First-principles data

formula & system & theory & remark & E_HOMO − E_vac of the slab before the reaction step [eV] & vacuum-referenced LUMO level of the slab prior to the reaction [eV] & outward dipole moment of the cell at the transition state relative to the unreacted surface [e Å] \\
\hline
(101) surface of α-cristobalite SiO2 with 4.9 Q³ silanols per nm² & reaction Y-O-H* + ZrCl4 → Y-O-ZrCl3* + HCl (next cycle's ligand exchange; following O-H* + YCp3 → O-Y(C5H5)2* + CpH and then O-Y(C5H5)2* + H2O → O-Y(C5H5)(OH)* + CpH and then O-Y(C5H5)(OH)* + H2O → O-Y(OH)2* + CpH; the grafted Y is bonded to three O and one OH of the surface), slab area 1.63 nm² per cell & r2SCAN+rVV10 & a surface group had already gained or lost an atom, unlike in the equation; the starting fragment isn't quite the equation's & -6.86 & -1.23 & -0.52 \\
β-Si3N4(0001) terminated with 6.0 NH2 and 6.0 NH groups per nm² & reaction N-Ta(NtBu)(NEt2)2* + NH3 + NH3 → N-Ta(NtBu)(NH2)(NEt2)* + HNEt2 + NH3 (co-reactant's ligand exchange; following N-H* + Ta(NtBu)(NEt2)3 → N-Ta(NtBu)(NEt2)2* + HNEt2; the grafted Ta is bonded to one NH of the surface), slab area 1.50 nm² per cell & r2SCAN+rVV10 & - & -4.28 & -0.68 & -0.33 \\